DFT results

At the GGA-PBE level, HfTiN$_{2}$ (space group Pmmn) shows an average volume per atom of 11 A^3/atom. According to GGA-PBE, InGa2Sb3 (space group Imm2) has an average volume per atom of 32 A^3/atom. At the SevenNet-0 (machine-learned potential) level, BaNi$_{2}$GeAs (space group C2/m) (uniaxially strained by +1% along [010]) shows an average volume per atom of 20 A^3/atom. According to r²SCAN, ZrAl3-type Pd$_{3}$In (I4/mmm configuration 1 prior to optimization) has an average volume per atom of 16 A^3/atom.